{"compound": "Ta4Co5P5", "space_group": "I-4, No. 82", "system": "under an applied pressure of 4 GPa", "method": "DFT-PBEsol", "calculated band gap [eV]": 1.14}
{"compound": "Co2Sn3", "space_group": "P-4c2, No. 116", "system": "under biaxial strain of +2% in the (001) plane", "method": "DFT (LDA)", "density of states within about 0.4 eV of the Fermi level [states/eV per atom]": 0.767, "spin polarisation near the Fermi level [%]": -8.38, "largest spin moment on one atom [μB]": 0.477}
{"compound": "CsCl-type CuZr", "system": "+4.5% uniaxial strain parallel to [111]", "method": "MACE-MPA-0 (machine-learned potential)", "energy relative to the unstrained cell [meV/atom]": 13.30, "uniaxial stress, positive in tension [GPa]": 5.199}
{"compound": "CrFe5Al2", "space_group": "I4/mmm, No. 139", "system": "[001] axis strained by +2.4%, remaining dimensions unchanged", "method": "DFT-PBEsol", "magnetic moment [μB per atom]": 0.52}
{"compound": "Ti3Pd2PtGe2Si", "space_group": "Amm2", "method": "SCAN", "remark": "doubtful: it includes the strain energy of another functional's geometry", "formation energy [eV per atom]": -0.92}
{"compound": "CuAgPtNiAl4", "space_group": "Pmmm, No. 47", "method": "DFT-HSE06", "formation energy [eV per atom]": -0.52}
{"compound": "Hg2Cd3SSe4", "space_group": "R3m, No. 160", "system": "cell parameters taken from Hg2Zn3SSe4", "method": "DFT-HSE06", "mean distance to the nearest neighbour [Å]": 2.517, "mean distance from the Cd site to its 4 nearest neighbours [Å]": 2.531}
{"compound": "PdAl2", "space_group": "Fm-3m", "system": "-1% biaxial strain in the (110) plane", "method": "DFT-r2SCAN", "calculated band gap [eV]": 0.00}
{"compound": "Au3Bi3Te5Se", "space_group": "Cm, No. 8", "method": "DFT-r2SCAN", "remark": "doubtful: the gap is so narrow that the bands may be inverted", "electron effective mass [electron masses]": 0.15}
{"compound": "Hg2CdSTe2", "space_group": "I-4m2, No. 119", "method": "HSE12", "calculated smallest direct gap [eV]": 0.802}
{"compound": "Pb2ScBiO6", "space_group": "Fm-3m, No. 225", "system": "cell parameters taken from Ba2ScBiO6", "method": "DFT-r2SCAN", "electron effective mass [electron masses]": 0.46}
{"compound": "Y3Pd2Mg", "space_group": "P4/mmm, No. 123", "method": "optB86b-vdW", "remark": "doubtful: it includes the strain energy of another functional's geometry", "formation energy [eV per atom]": -0.62}